When the palladium platinum mercury telluride Pd3PtHg2Te6 [C2/m] is calculated with PET-OMat-S (machine-learned potential), the mean atomic volume is 25.5 A^3/atom. When a (11-20) slab of magnesium zinc telluride MgZn2Te3 [P3m1] (4.4 Å thick) is calculated with DFT (LDA), the electron affinity χ is 3.36 eV.